Computed values

According to LDA, tetragonal Al4NAs2P in No. 82 has a m_e* of 0.23 mₑ.